Simulation summary

| Compound | Space group | Case | Functional | Remark | Result |
|---|---|---|---|---|---|
| NaTi₂O₄ | Fd3̄m | neutral N interstitial (Nᵢ), cell size N_atoms = 28 | BEEF-vdW | - | DOS within ~0.4 eV of EF 0.346 states/eV per atom |
| La₂BiS | R3̄m | Se dopant on a S site (SeS), Se doping level: 14.3% | r²SCAN+SOC | - | DOS within ~0.4 eV of EF 0.458 states/eV per atom |
| ZrTa₄Nb₃N₈ | P3m1 | S dopant on a N site (SN) (site 6 of 8), S doping level: 3.12% | DFT-r2SCAN | - | DOS within ~0.4 eV of EF 0.210 states/eV per atom |
| Sr₃Zn₃Al | P1̄ | - | r²SCAN+D4 | - | DOS within ~0.4 eV of EF 0.651 states/eV per atom |
| PdNiAu₂Sn₄ | P2/m | Ge dopant on a Sn site (GeSn) (6-fold site), 1 in every 16 substituted | DFT-HSE06 | - | DOS within ~0.4 eV of EF 0.302 states/eV per atom |
| Pd₁₀Au₂SbAs | I4/mmm | - | DFT-PBEsol | - | DOS within ~0.4 eV of EF 0.536 states/eV per atom; energy relative to the composition-weighted average of Pd₅AuAs and Pd₅AuSb in their P4/mmm forms 9.569 meV atom⁻¹ |
| Ga₅AlSn | P4/mmm | neutral C interstitial (Cᵢ), cell size N_atoms = 28 | DFT-r2SCAN | - | DOS within ~0.4 eV of EF 0.394 states/eV per atom |
| PdNiZn5 | P4/mmm | Fe substituting for Ni, 1 in 4 | DFT-HSE06 | - | DOS within ~0.4 eV of EF 0.286 states/eV per atom; spin polarization near EF -5.39 %; largest local magnetic moment (spin contribution) 2.894 μ_B |
| Ti4Ni4Ge3Si5 | Pm | - | r²SCAN+rVV10 | - | DOS within ~0.4 eV of EF 0.588 states/eV per atom |
| HfTi3VN5 | Cm | neutral Ti vacancy (site 2 of 3), 30-atom cell | DFT-HSE06 | doubtful: the cells may be in different spin or electronic states, so their differences needn't come from the stated change | DOS within ~0.4 eV of EF 0.115 states/eV per atom; total spin moment ms of the cell 4.002 μ_B |
| MnRh₂TeO₈ | P2/m | neutral Mn antisite on the Rh site (MnRh), cell size N_atoms = 24 | DFT-PBEsol | - | DOS within ~0.4 eV of EF 0.373 states/eV per atom; spin polarization near EF 21.92 %; total spin moment ms of the cell 7.306 μ_B; largest local magnetic moment (spin contribution) 2.442 μ_B |
| NiAs-type PtSn | P63/mmc | - | r²SCAN+rVV10 | - | DOS within ~0.4 eV of EF 0.345 states/eV per atom |
| SrAuSbSe3 | P21/m | neutral Sb vacancy, 24-atom cell | DFT-PBEsol | - | DOS within ~0.4 eV of EF 0.351 states/eV per atom |
| ScZrRh₂ | P4/mmm | Nb dopant on a Sc site (NbSc), 1 in every 8 substituted | DFT-r2SCAN | - | DOS within ~0.4 eV of EF 0.663 states/eV per atom |
| hexagonal TiB₂ | - | Nb dopant on a Ti site (NbTi), Nb doping level: 4.17% | DFT-PBEsol | - | DOS within ~0.4 eV of EF 0.155 states/eV per atom |
| HfPd9Zn2 | P4/mmm | Cu substituting for Pd (site 3 of 4), 1 in 18 | r²SCAN+rVV10 | - | DOS within ~0.4 eV of EF 0.677 states/eV per atom |